When an O atom (bonded to 1 Ga and 3 Zn at 1.84 to 2.10 Å) in amorphous InGaZnO4 (cooled at 3 K/ps) (defect-free, quenched sample 3) is calculated with r2SCAN with semicore states (remark: such values missed their lab check; a learned potential made the glass), the ¹⁷O quadrupolar coupling constant C_Q is -2.88 MHz.
We ran LAK on r2SCAN geometries on an O atom (bonded to 1 In and 2 Ga; 2.96 Å from the defect) at an O vacancy (charge 0; the missing O was bonded to 2 In and 1 Ga; nearest metals In at 1.6 Å, Ga at 1.9 Å, In at 2.0 Å, Ga at 3.2 Å and Ga at 3.2 Å) in a-In–Ga–Zn–O with cation ratio In:Ga:Zn = 1:3:2 (remark: such values missed their lab check; a learned potential made the glass) and found that its ¹⁷O quadrupolar coupling constant C_Q is 5.50 MHz.
When an O atom (bonded to 2 Ga and 1 Zn; to 3 Ga without the defect; 3.90 Å from the defect) at an O vacancy holding one H (charge -1; as H on metal; the missing O was bonded to 3 Ga; nearest metals Ga at 1.4 Å, Zn at 2.0 Å, Ga at 2.3 Å, Zn at 3.0 Å and Ga at 3.2 Å) in amorphous In-Ga-Zn oxide (In:Ga:Zn = 1:2:1) is calculated with r2SCAN meta-GGA (remark: such values missed their lab check; a learned potential made the glass; metals trap two of the electrons, and in HSE06 such forms are almost never as stable as charge +1), the ¹⁷O quadrupolar coupling constant C_Q is 4.42 MHz and the electric field gradient asymmetry parameter is 0.64.
When an O atom (bonded to 4 In; to 3 In without the defect; 3.73 Å from the defect) at an O vacancy holding one H (charge -1; as H on metal; the missing O was bonded to 3 In and 1 Zn; nearest metals In at 1.9 Å, Zn at 2.3 Å, In at 2.3 Å, In at 2.5 Å and In at 3.7 Å) in amorphous In-Ga-Zn oxide (In:Ga:Zn = 5:1:3) is calculated with HSE06 on r2SCAN geometries (remark: such values missed their lab check; a learned potential made the glass; it may ionize in a larger cell; metals trap two of the electrons, and in HSE06 such forms are almost never as stable as charge +1), the ¹⁷O quadrupolar coupling constant C_Q is 2.29 MHz.
We ran r2SCAN meta-GGA on an O atom (bonded to 2 In, 1 Ga and 1 Zn; 2.94 Å from the defect) at an O vacancy (charge 0; the missing O was bonded to 2 In, 1 Ga and 1 Zn; nearest metals Ga at 1.3 Å, In at 2.0 Å, In at 2.4 Å, Zn at 2.5 Å and In at 3.5 Å) in a-In–Ga–Zn–O with cation ratio In:Ga:Zn = 4:1:1 (remark: such values missed their lab check; a learned potential made the glass) and found that its ¹⁷O quadrupolar coupling constant C_Q is 1.58 MHz and its electric field gradient asymmetry parameter is 0.18.
When an O atom (bonded to 1 In, 1 Ga and 2 Zn; 2.91 Å from the defect) at an O vacancy (charge 0; the missing O was bonded to 1 Ga and 2 Zn; nearest metals Ga at 1.5 Å, Zn at 1.6 Å, Zn at 2.0 Å, Zn at 3.5 Å and Zn at 3.6 Å) in a-In–Ga–Zn–O with cation ratio In:Ga:Zn = 1:1:2 is calculated with r2SCAN meta-GGA (remark: such values missed their lab check; a learned potential made the glass), the ¹⁷O quadrupolar coupling constant C_Q is 1.93 MHz and the electric field gradient asymmetry parameter is 0.34.
We ran r2SCAN meta-GGA on an O atom (of a hydroxyl; neighbours In at 2.14 Å (which has 6 O), In at 2.17 Å (6 O), In at 2.20 Å (5 O); H at 1.044 Å; 1.04 Å from the defect) at interstitial H (charge +1; as a hydroxyl; nearest metals In at 2.5 Å, In at 2.6 Å, In at 2.7 Å, In at 2.7 Å and In at 2.7 Å) in a-In$_{2}$O$_{3}$ (remark: such values missed their lab check; a learned potential made the glass; the sign means little, as η is near 1) and found that its ¹⁷O quadrupolar coupling constant C_Q is -2.82 MHz and its electric field gradient asymmetry parameter is 0.98.
We ran HSE06 on r2SCAN geometries on an O atom (bonded to 2 In and 1 Ga; to 2 In and 2 Ga without the defect; 2.91 Å from the defect) at interstitial H (charge -1; as a hydroxyl; nearest metals In at 2.6 Å, Ga at 2.7 Å, In at 2.8 Å, In at 2.9 Å and In at 2.9 Å) in a-In–Ga–Zn–O with cation ratio In:Ga:Zn = 2:2:1 (remark: such values missed their lab check; a learned potential made the glass; the structure isn't a minimum in HSE06; metals trap two of the electrons, and in HSE06 such forms are almost never as stable as charge +1; includes a lasting rearrangement of the glass; the sign means little, as η is near 1) and found that its ¹⁷O quadrupolar coupling constant C_Q is 5.37 MHz.